DFT results

Q: What does r2SCAN give for Lu15TaW7TcO48 (P1)?
A: The formation enthalpy is -3.2 eV atom⁻¹.